Calculations on Pnma Rh2Si(010) with one adsorbed H atom per cell (slab cell with in-plane area A = 80 Å^2) with r2SCAN + Boltzmann transport (remark: this method missed its lab check on pure metals; a wider cell would probably scatter more) yield a 1 − p, with p the Fuchs specularity parameter (0 for specular reflection) of 0.540, a surface-scattering contribution to the resistivity–thickness product per surface, thick-film limit, averaged over current directions of 12.69 μΩ cm nm, a surface-scattering contribution to the resistivity–thickness product per surface, thick-film limit, current along [100] of 17.09 μΩ cm nm, a surface-scattering contribution to the resistivity–thickness product per surface, thick-film limit, current along [001] of 8.28 μΩ cm nm, a non-specular (diffuse) scattering cross section per defect of 7.9 Å² and a defect contribution to resistivity times film thickness, relative to the clean surface and normalized to 1 defect/nm² of 1.85 μΩ cm nm.
With PBE0-D3(BJ)//ωB97X-D3(BJ), we obtain for the gas-phase reaction MoO2Br2 + cyclo[NHSiH2NHSiH2] → MoO(cyclo[NSiH2NHSiH2])(OH)Br2 (second reactant: a molecular model of a silazane ring of two Si; surface modeled: silicon nitride) (remark: not checked against measurements; a structure keeps a stray imaginary mode) an enthalpy barrier at 298 K with respect to the free reactants on the singlet potential energy surface of 82.0 kJ/mol.
Calculations on benzotriazole adsorbed on Si(100)-(2×1), with one Cl on each dimer atom (coverage 0.85 per nm², intact) with r2SCAN+rVV10 yield a shortest nonbonded distance from C of the adsorbed species to Cl of the substrate surface of 3.38 angstrom.
With a collision-limit estimate on ωB97M-V//PBE0-D3(BJ) with Lindemann falloff, we obtain for the gas-phase reaction Zr(CH3O)(MeCp)2(CH3) → Zr(CH3O)(MeCp)(CH3) + MeCp (remark: not checked against measurements) a log k upper limit (base 10, k in s⁻¹) at 300 °C and 100 Pa N₂ of -13.2.
Calculations on an O atom (neighbours Zn at 1.92 Å (which has 4 O), Ga at 1.94 Å (5 O), In at 2.19 Å (5 O), In at 2.35 Å (6 O); 3.21 Å from the defect) at an O vacancy (charge +2; the missing O was bonded to 1 Ga and 2 Zn; nearest metals Zn at 2.4 Å, Ga at 2.5 Å, Zn at 2.7 Å, Zn at 3.0 Å and Zn at 3.4 Å) in amorphous 5:1:3 indium-gallium-zinc oxide with r2SCAN with half a core hole (remark: such values missed their lab check; a learned potential made the glass; includes a lasting rearrangement of the glass) yield a shift in the O K-edge absorption threshold with respect to the same atom without the defect of -0.61 eV and an O K-edge NEXAFS centroid shift referenced to the same atom without the defect of 0.33 eV.
Calculations on the reaction B-N + H2O → B-OH + H-N of one molecule with one B-N bond in amorphous Si₂₈B₂₄N₅₄C₈H₁₀ cell representing SiBCN with 8 at.% H (in the pre-reactive complex formed at one typical 1.43 Å bond, where the B to be attacked has 3 N neighbours in the host and the leaving N binds 3 B at 111° and 123° to that bond) with r2SCAN+rVV10 (remark: the glass is a bond-switching model) yield a B–N distance (attacked atom to leaving atom) of 1.43 angstrom, a B(attacked)–O(molecule) distance of 3.61 angstrom, a distance between the attacking molecule's oxygen and the transferring hydrogen of 0.97 angstrom and a distance of the transferred hydrogen atom from the leaving nitrogen atom of 4.04 angstrom.
Calculations on an In atom (neighbours O at 2.04, 2.05, 2.09 and 2.09 Å; nearest metal Ga at 2.83 Å; 4.62 Å from the defect) at an O vacancy holding one H (charge 0; as H on metal; the missing O was bonded to 2 Ga and 1 Zn; nearest metals Ga at 1.7 Å, Zn at 2.0 Å, Ga at 2.8 Å, Ga at 3.3 Å and Ga at 3.3 Å) in amorphous 1:3:2 indium-gallium-zinc oxide with r²SCAN (remark: a learned potential made the glass; it may ionize in a larger cell; this form is never the stable one in HSE06) yield a local s spin magnetization inside the PAW sphere of 0.008 electrons, a p-orbital spin population in the atom's PAW sphere of 0.002 electrons and a d spin density integrated over the atom's PAW sphere of 0.005 electrons.
With CCSD(T)//PBE0-D3(BJ), we obtain for the gas-phase reaction GaMe2(tBu) → GaHMe2 + Me2C=CH2 (remark: not checked against measurements) a reaction enthalpy change, ΔH_rxn (298 K) of 85.6 kJ/mol.
Calculations on the reaction CH2C(CH2)CH2O* + O* → CH2C(CH)CH2O* + OH* on Ru(10-15) with RPBE//rev-vdW-DF2 yield a reaction barrier referenced to the separately adsorbed reactants of 2.09 eV.
Calculations on the reaction HfCp(NMe2)3 → C11H22HfN3* + H* (by C-H scission; HfCp(NMe2)3 = (cyclopentadienyl)tris(dimethylamido)hafnium) at a full inhibitor layer of trimethoxy(phenyl)silane (bound by SiPh(OMe)3 → SiC9H13O3* + ½ H2; 1.3 per nm²), less one molecule per cell, on bare W(110) (1.48 nm² cell, gas at 10 Pa) with transition-state theory on rev-vdW-DF2//r2SCAN+rVV10 (remark: not checked against measurements; a spectator ligand has slipped on or left its metal; an unconfirmed saddle; assumes that the H is carried off; with estimated vibrations) yield a lg(r_net / s⁻¹) per site, competing pathways excluded, T = 150 °C of 4.1, a lg(r_net / s⁻¹) per site, competing pathways excluded, T = 250 °C of 3.5 and a lg(r_net / s⁻¹) per site, competing pathways excluded, T = 350 °C of 1.9.
With r²SCAN, we obtain for antipolar Pbca ZrO₂ co-doped with 12.5% Y and 6.25% Ce on the cation sublattice and charge-compensated by 3.12% vacancies on the O sublattice (fully relaxed, single Zr₂₆Y₄Ce₂O₆₂ SQS) (remark: the antipolar phase is strongly distorted) a short lattice constant of the pseudocubic cell of 5.127 angstrom, a median of the three pseudocubic lattice parameters of 5.185 angstrom and a longest pseudocubic lattice constant of 5.270 angstrom.
With ωB97X-D3(BJ), we obtain for gaseous FeCpCl(CO) (name: carbonylchloro(cyclopentadienyl)iron) (remark: a ground state's spin is unsure) a Fe Hirshfeld charge of 0.17 e, a net Hirshfeld charge on the C₅H₅ ligand of 0.08 e, a Cl Hirshfeld charge of -0.32 e, a total Hirshfeld charge of the carbon monoxide ligand of 0.08 e, a Hirshfeld ρs(Fe) of 1.91 and a Hirshfeld spin population of the cyclopentadienyl (Cp) group of 0.05.
With transition-state theory on optB88-vdW//r2SCAN+rVV10, we obtain for HfCl4 adsorbed on a full inhibitor layer of butylphosphonic acid (bound by BuPO3H2 + OH* → PC4H10O3* + H2O; 3.3 per nm²) on amorphous HfO₂ surface bearing 6.7 OH groups per nm² (1.19 nm² periodic slab, gas held at 10 Pa) (remark: not checked against measurements; it binds more strongly between the inhibitors; one patch of a glass that a learned potential made; rates may be too high at low temperature; with estimated vibrations) a log10 of the fractional coverage of physisorbed or chemisorbed intact molecules in equilibrium with the gas at 250 °C, not counting reactions of -1.9.
With r²SCAN, we obtain for a Ga atom (bonded to 4 O; 2.35 Å from the defect) at interstitial H (charge +1; as a hydroxyl; nearest metals Ga at 2.4 Å, In at 2.6 Å, In at 2.9 Å, Zn at 3.0 Å and Ga at 3.1 Å) in amorphous In-Ga-Zn oxide (In:Ga:Zn = 2:3:1) (remark: such values missed their lab check; a learned potential made the glass; includes a lasting rearrangement of the glass) a gallium-71 quadrupolar coupling C_Q of 16.9 MHz and a η (EFG) of 0.40.
Calculations on an oxygen–hydrogen defect pair (O_As–Hᵢ) in cubic GaAs (ground-state configuration in each charge state) with HSE yield a P_min (q = 0), lowest principal value of the elastic dipole tensor Pij (P > 0 for expansion) of -12.0 eV, a P2 (q = 0), elastic dipole tensor eigenvalue with P1 ≤ P2 ≤ P3 (positive for expansion) of -12.0 eV and a largest principal value of the elastic dipole tensor in charge state 0 (positive for lattice expansion) of 6.6 eV.
Calculations on a Ge3≡Ge• dangling bond near the Al₂O₃/Ge(001) interface (0.7 Å into the Ge from interface 1, the upper (001) face of Ge against Al2O3, total charge 0, reaction: Ge-H → bare Ge + H in a nearby bond) with r²SCAN (remark: one path at one site in one model; the bonds that change differ from those named; may include a change elsewhere in the stack; more than one step, with one saddle converged; not checked against measurements) yield an Ea (forward) of 1.17 eV and an Ea,rev of 0.33 eV.
With ωB97M(2) with measured sublimation enthalpies, we obtain for the reaction RhCl(PF3)2(g) + 1/6 Al(CH3)3(g) → Rh(s) + 1/6 AlCl3(g) + 2 PF3(g) + 1/2 CH3Cl(g) (remark: the same calculation in ωB97M-V missed its lab check) a reaction enthalpy ΔH at T = 298 K of -0.57 eV.
Calculations on the reaction O-H* + Hf(MeCp)2Me2 → O-Hf(MeCp)2Me* + CH4 (Hf(MeCp)2Me2 = dimethylbis(methylcyclopentadienyl)hafnium) on amorphous SiO₂ surface bearing 4.1 OH groups per nm² (surface cell area 1.45 nm²) with r2SCAN+rVV10 (remark: not checked against measurements; one patch of a glass that a learned potential made; the slab has a lower form) yield an E(adsorbed products) − E(separated reactants) of -2.73 eV, an overall reaction energy, separated reactants to separated products of -2.56 eV and a desorption energy of the gaseous by-product of 0.17 eV.
Calculations on scission of surface-bound TiH(NH)F into surface-bound TiHF and NH on the N/Ti termination of TiN(100) with harmonic transition-state theory on RPBE//rev-vdW-DF2 (remark: the saddle has no imaginary mode on a rigid slab) yield a log10(kf/s⁻¹) at 200 °C of -11.6, a log10(kf/s⁻¹) at 300 °C of -7.2, a log10(kf/s⁻¹) at 400 °C of -4.2 and a log10 of the backward rate constant in site⁻¹ s⁻¹ at 300 °C and unit coverages of 9.9.
With r²SCAN, we obtain for Li on Al's site in wurtzite AlN [P63mc] (remark: the spin is unsure) an unpaired electron count at charge +4 of 0.0, an unpaired electron count at charge 0 of 2, an unpaired electron count at charge -1 of 1 and an unpaired electron count at charge -2 of 0.0.
Calculations on the bcc Mo(110) / 7.1 F atoms per nm² / bcc W(110) junction (bottom → top, ε_max = 0.3%, close-packed rows ∥) with RPBE (remark: the same calculation in r2SCAN missed its lab check; an idealized interface) yield a lowest work of separation over all cuts of 1.52 J/m^2.
Calculations on ZnO [P6₃mc] (wurtzite, (112̄0)[0001] shear, all other stress components relaxed) with r²SCAN yield a true shear stress at a shear strain of 21% of 7.95 GPa and a true shear stress at a shear strain of 24.5% of 9.08 GPa.
With scalar-relativistic CCSD(T), we obtain for a system of two uncharged Cd atoms in free space (lowest state found, impact parameter b = 0, vs. Ecm) (remark: not checked against measurements) an apsis of the collision at 1 eV of 2.401 angstrom, an apsis of the collision at 3 eV of 2.110 angstrom, an apsis of the collision at 10 eV of 1.800 angstrom, an apsis of the collision at 30 eV of 1.528 angstrom and an apsis of the collision at 100 eV of 1.237 angstrom.
Calculations on a nitrogen–vacancy defect pair (NO–VGa) in monoclinic Ga₂O₃ (ground-state configuration in each charge state) with HSE (remark: the supercell may bias an open shell's anisotropy; not checked against measurements) yield a variation in defect formation energy with Fermi level at the top of the valence band, charge state +3, isotropic volume change of -1.5% of -3 meV, a variation in defect formation energy with Fermi level at the top of the valence band, charge state +3, isotropic volume change of +1.5% of -19 meV, a formation enthalpy change of the defect in charge state +3 with -2% equibiaxial strain in the (001) plane, Fermi energy at the valence-band edge of -220 meV, a formation enthalpy change of the defect in charge state +3 with +2% equibiaxial strain in the (001) plane, Fermi energy at the valence-band edge of 315 meV, a strain-induced shift in formation energy for charge state q = +3 with EF at the valence band maximum, uniaxial stress along [100], ε = -1% of 13 meV and a strain-induced shift in formation energy for charge state q = +3 with EF at the valence band maximum, uniaxial stress along [100], ε = +1% of -26 meV.